DFT results

Pt4In3Ge [I4/mmm] by optPBE-vdW -> E_f -0.27 eV atom⁻¹
BaNa2GeSSe3 [Cm], (001)-plane biaxial strain: +2%, cell clamped out of plane by DFT-HSE06 -> calculated direct gap Eg,dir 2.816 eV, harmonic average of the effective mass of holes over crystal directions 1.030 m0, strain energy per atom 4.595 meV/atom, avg. in-plane stress (+ = tension) 1.251 GPa
CN [Pnnm] by TASK (remark: doubtful: the k-points may have missed a band edge, or a crossing of bands) -> electron band mass 0.84 m0
Cu2CdGeSeS3 [P1] by HLE16 -> calculated Eg 1.23 eV
In3Ga3Al4P6Bi4 [Cm] by DFT-r2SCAN -> calculated Eg 0.00 eV
C17H15NO4 [P1], (001) biaxial strain, ε = +1% by rVV10 -> calculated direct gap Eg,dir 2.252 eV
Pt3Cu4 [R3m] by vdW-DF2 (remark: doubtful: it includes the strain energy of another functional's geometry) -> E_f 0.03 eV atom⁻¹
Hf4ZrS9Se [P3m1] by SCAN (remark: doubtful: it includes the strain energy of another functional's geometry) -> E_f -1.76 eV atom⁻¹
PbCd4Te5 [R3m] by TASK -> calculated direct gap Eg,dir 1.972 eV
PtSTe [F-43m] by DFT-PBEsol -> V/N 24.7 Å³/atom
V2Pt2Se5Te3 [P3m1], spins alternating (0001) planes by rev-vdW-DF2 -> V/N 22.6 Å³/atom
Mg3Pt2Cd2 [R-3m] by DFT-r2SCAN -> DOS within ~0.2 eV of EF 0.339 states/eV per atom, modulus of rigidity (Hill average) 20.27 GPa, E_VRH 56.54 GPa, elastic tensor component C11 141.3 GPa, elastic tensor component C12 109.7 GPa, elastic tensor component C13 52.63 GPa
WTiSn2Se8 [C2/m], (001) biaxial strain, ε = +0.5% by DFT-PBEsol -> V/N 24.8 Å³/atom
VP [I41md] by optB86b-vdW -> bulk modulus B 183 GPa
InGa2Al3As6 [P3m1] by DFT-PBEsol -> elastic tensor component C33 144.3 GPa, elastic tensor component C44 29.51 GPa, ν (Hill average) 0.271, theoretical Vickers hardness (Hv, empirical model) 5.539 GPa, longitudinal wave velocity of the polycrystalline aggregate 5.046 km s⁻¹, isotropic aggregate VS 2.828 km s⁻¹
WMn2B4 [Immm], +3% biaxial strain in the (010) plane by DFT-r2SCAN (remark: doubtful) -> V/N 8.9 Å³/atom
In7P2As2Sb3 [R3m] by vdW-DF -> calculated Eg 0.00 eV
La4SnSe3 [I4/mmm] by DFT-HSE06 -> DOS within ~0.2 eV of EF 0.330 states/eV per atom
V2Ni5Pd5 [Pmmm] by PET-OMat-S (machine-learned potential) -> V/N 13.0 Å³/atom
Lu3PBi2 [P-3m1], fixed Y3PBi2 cell by vdW-DF -> DOS within ~0.2 eV of EF 0.207 states/eV per atom
CaCoNiGa2 [P42/mmc] by MACE-MPA-0 (machine-learned potential) -> E_f -0.36 eV atom⁻¹
Sr2Mn2CP2 [C2/m] by MACE-MPA-0 (machine-learned potential) -> V/N 18.1 Å³/atom
MgTe [F-43m] by RPA@r2SCAN -> E_f -1.11 eV atom⁻¹; vs experiment: MgTe (wurtzite (B4), P63mc): formation enthalpy -208 kJ/mol (298 K)
RaPdCl6 [R-3m] by PET-MAD-S 1.6 (machine-learned potential) -> frequency of the lowest Γ-point optical mode (negative values denote imaginary frequencies) -27.17 cm⁻¹